Simulation summary

RuCu5 [C2/m], (100) surface, 3.8 Å film / PET-OMAD-S (machine-learned potential) / surface energy 1.90 J/m²
(100)-oriented AuRbS2 surface [No. 127], 15.3-Å-thick slab / rev-vdW-DF2 (remark: doubtful: it includes the strain energy of another functional's geometry) / surface energy 0.31 J/m²
Sr4CaO5 [I4/m], (110) surface, 5.6 Å film / vdW-DF (remark: doubtful: it includes the strain energy of another functional's geometry) / surface energy 1.13 J/m²
(100)-oriented ScAsS surface [No. 129], 7.3-Å-thick slab / LDA (remark: doubtful: it includes the strain energy of another functional's geometry) / surface energy 0.95 J/m²
YRuO3 [Pnma], (100) surface, 8.7 Å film / PET-OMat-S (machine-learned potential) / surface energy 1.40 J/m²
(110)-oriented CoIrGe2 surface [No. 225], 4.2-Å-thick slab / LDA (remark: doubtful: it includes the strain energy of another functional's geometry) / surface energy 1.34 J/m²
BaAuO2 [P63/mmc], (11-20) surface, 8.4 Å film / HSE06 (remark: doubtful: it includes the strain energy of another functional's geometry) / surface energy 0.29 J/m²
(010)-oriented ZnRh2Y2 surface [No. 71], 11.6-Å-thick slab / HSE06 (remark: doubtful: it includes the strain energy of another functional's geometry) / surface energy 1.45 J/m²
BaSn2O3 [C2/c], (110) surface, 5.0 Å film / MACE-MPA-0 (machine-learned potential) / surface energy 0.16 J/m²
(101)-oriented PtIr8 surface [No. 139], 3.5-Å-thick slab / PBEsol / surface energy 3.12 J/m²
(100)-oriented Cu2MnMgS4 surface [No. 121], 10.6-Å-thick slab / LDA (remark: doubtful: it includes the strain energy of another functional's geometry) / surface energy 0.93 J/m²
(100)-oriented Cu2USi2 surface [No. 139], 3.9-Å-thick slab / PBEsol / surface energy 2.01 J/m²
(010)-oriented In4Ba3Ge2 surface [No. 12], 7.1-Å-thick slab / HSE06 (remark: doubtful: it includes the strain energy of another functional's geometry) / surface energy 0.66 J/m²
(10-11)-oriented In4Sr2Ba3 surface [No. 164], 18.4-Å-thick slab / MACE-MPA-0 (machine-learned potential) / surface energy 0.44 J/m²
Rb2PuCl6 [P-3m1], (10-10) surface, 12.5 Å film / PBEsol+SOC / surface energy 0.09 J/m²
(10-11)-oriented Sn3Au3In surface [No. 148], 13.1-Å-thick slab / r2SCAN+SOC (remark: doubtful: it includes the strain energy of another functional's geometry) / surface energy 0.37 J/m²
(110)-oriented In2AuPd surface [No. 123], 4.7-Å-thick slab / BEEF-vdW (remark: doubtful: it includes the strain energy of another functional's geometry) / surface energy 0.42 J/m²
IrCo4Ni3 [P3m1], (11-20) surface, 5.1 Å film / HSE12s (remark: doubtful: it includes the strain energy of another functional's geometry) / surface energy 1.67 J/m²
Sc3Cu4Si2 [P-62m], (10-10) surface, 5.5 Å film / PBEsol / surface energy 2.05 J/m²
(10-10)-oriented Al3PdSc3Si2 surface [No. 189], 11.4-Å-thick slab / WC (remark: doubtful: it includes the strain energy of another functional's geometry) / surface energy 1.58 J/m²
(100)-oriented NiNb2Ge2 surface [No. 12], 8.6-Å-thick slab / HSE12s (remark: doubtful: it includes the strain energy of another functional's geometry) / surface energy 2.14 J/m²
(001)-oriented SrTeO4 surface [No. 13], 10.6-Å-thick slab / r2SCAN / surface energy 0.71 J/m²
Lu2TiO5 [Cmcm], (001) surface, 10.3 Å film / vdW-DF (remark: doubtful: it includes the strain energy of another functional's geometry) / surface energy 1.38 J/m²
(001)-oriented SrGeN2 surface [No. 14], 7.9-Å-thick slab / LDA (remark: doubtful: it includes the strain energy of another functional's geometry) / surface energy 1.32 J/m²
(10-11)-oriented SnSb3 surface [No. 166], 12.3-Å-thick slab / HSE06 (remark: doubtful: it includes the strain energy of another functional's geometry) / surface energy 0.30 J/m²
TaWO4 [Pmn21], (100) surface, 5.5 Å film / r2SCAN / surface energy 1.25 J/m²
Sr2Ga3 [Cmcm], (001) surface, 8.6 Å film / MACE-MPA-0 (machine-learned potential) / surface energy 0.71 J/m²
(101)-oriented YGeS surface [No. 129], 6.9-Å-thick slab / r2SCAN / surface energy 0.75 J/m²
(001)-oriented Zn4Ag surface [No. 12], 5.5-Å-thick slab / HSE06 (remark: doubtful: it includes the strain energy of another functional's geometry) / surface energy 0.98 J/m²
AuGa [Pnma], (110) surface, 6.2 Å film / LDA (remark: doubtful: it includes the strain energy of another functional's geometry) / surface energy 1.14 J/m²
Na3H2I [Immm], (100) surface, 8.6 Å film / LDA (remark: doubtful: it includes the strain energy of another functional's geometry) / surface energy 0.35 J/m²
AlB2P2As [C2], (100) surface, 15.4 Å film / HSE06 / surface energy 1.30 J/m²